DFT results

Nb6AuIn in P4/mmm
functional: r2SCAN meta-GGA
ΔHf: -0.07 eV/atom

Mo8O15N in P1
functional: GGA-PBEsol
ΔHf: -1.91 eV/atom

Cs2CoUO6 in Immm
functional: r2SCAN+U
ΔHf: -2.30 eV/atom

Zn2Be3Si5N10 in Pc
functional: HSE06 hybrid DFT
ΔHf: -1.11 eV/atom

Th3O2S3 in I4/mmm
functional: r2SCAN+rVV10
ΔHf: -2.93 eV/atom

La(NH2)I2 in Cmcm
functional: r2SCAN+D4
ΔHf: -1.25 eV/atom

Ca2Bi2O5 in P-1
functional: r2SCAN meta-GGA
ΔHf: -2.17 eV/atom

Zr4CN in I4_1md
functional: r2SCAN meta-GGA
ΔHf: -1.04 eV/atom

Mg2Zn2Si3As6S in P1
functional: r2SCANh
ΔHf: -0.51 eV/atom

CsTl3Sn4S6 in P-1
functional: r2SCAN+rVV10
ΔHf: -0.61 eV/atom

Li4Al3NbO8 in P6_3/mmc
functional: r2SCAN meta-GGA
ΔHf: -2.86 eV/atom

MgSb2Se2S2 in R-3m
functional: r2SCAN+rVV10
ΔHf: -0.65 eV/atom

Tl2Te in R-3m
functional: HSE06+D3
ΔHf: -0.21 eV/atom
measured: Tl2Te (C2/c): formation enthalpy = -92 kJ/mol (298 K)

Sn(NH3)Br2 in Cm
functional: rev-vdW-DF2
ΔHf: -0.57 eV/atom
measured: Sn(NH3)Br2 (phase not stated): formation enthalpy = -384 kJ/mol (single crystal)

ReOsAl in I4mm
functional: r2SCAN meta-GGA
ΔHf: -0.31 eV/atom

HgZnTe2 in Pna2_1
functional: r2SCAN+rVV10
ΔHf: -0.34 eV/atom

CuSbI in R-3m
functional: optB88-vdW
ΔHf: -0.07 eV/atom

CaBiSbO6 in P312
functional: r2SCAN meta-GGA
ΔHf: -1.76 eV/atom

CsMg6Al5Te14 in P1
functional: r2SCAN meta-GGA
ΔHf: -0.88 eV/atom

Pt5Zn4Ga in Pmmm
functional: r2SCAN meta-GGA
ΔHf: -0.62 eV/atom

Li2TiPdAg10B4 in P3m1
functional: r2SCAN meta-GGA
ΔHf: -0.23 eV/atom

Na2PdH4 in P4/mmm
functional: r2SCAN meta-GGA
ΔHf: -0.32 eV/atom

Y5In2O2 in Imma
functional: r2SCAN meta-GGA
ΔHf: -1.68 eV/atom

ErInO3 in R3c
functional: r2SCAN meta-GGA
ΔHf: -2.87 eV/atom

Zn8TeSe7 in F-43m
functional: r2SCAN meta-GGA
ΔHf: -0.80 eV/atom

Rb2CuPd2S4 in Fmmm
functional: r2SCAN+rVV10
ΔHf: -0.78 eV/atom

C15 TaCr2
functional: DFT-LDA
ΔHf: -0.10 eV/atom
measured: formation enthalpy = -27 kJ/mol, or -0.0933 eV/atom (cubic, 298 K)

KVCl6 in R-3
functional: r2SCAN+rVV10
ΔHf: -1.54 eV/atom

AlVO4 in P3_121
functional: r2SCAN+D4
ΔHf: -2.85 eV/atom

BaNb2O6 in Amm2
functional: r2SCAN meta-GGA
ΔHf: -3.06 eV/atom

KBa3Ta4O12 in Im-3m
functional: r2SCAN meta-GGA
ΔHf: -3.11 eV/atom

ReB3 in P6_3/mmc
functional: r2SCAN meta-GGA
ΔHf: -0.03 eV/atom